[r²SCAN] GaSb (F-43m) with Ge on 6.25% of the Sb sites (1.1×10²¹ cm⁻³), periodic array of neutral dopants, at the undoped r2SCAN+rVV10 lattice, site symmetry -43m (remark: not checked against measurements): mean NN distance dNN of Ge = 2.460 Å, Ge off-center displacement = 0.00 Å, average nearest-neighbor distance of the replaced atom in the undoped crystal = 2.643 Å
[r²SCAN] cubic SrTiO3 (Pm-3m) with Ge at 6.25% of the Ti positions and a dopant density of 1.0 × 10²¹ /cm³, periodic array of neutral dopants, at the undoped r2SCAN lattice, site symmetry m-3m (remark: not checked against measurements): mean NN distance dNN of Ge = 1.910 Å, Ge off-center displacement = 0.00 Å, average nearest-neighbor distance of the replaced atom in the undoped crystal = 1.953 Å